First-principles data

According to transition-state theory on r2SCAN-D4//PBE0-D3(BJ), the gas-phase reaction Ti(C5Me5)(OMe)3 + H2O → Ti(C5Me5)(OH)(OMe)2 + MeOH (remark: not checked against measurements; the saddle lies below the separated products; the barrier from the reactants' complex may be much higher) has a log10 of the pseudo-first-order rate constant in s⁻¹ at 100 Pa of co-reactant and 200 °C of 0.2, a log10 of the pseudo-first-order rate constant in s⁻¹ at 100 Pa of co-reactant and 300 °C of 0.5 and a log10 of the pseudo-first-order rate constant in s⁻¹ at 100 Pa of co-reactant and 400 °C of 0.7.